At the vdW-DF level, delafossite copper aluminum oxide (R-3m, rhombohedral) (P = 16 GPa) shows a theoretical direct band gap of 2.931 eV.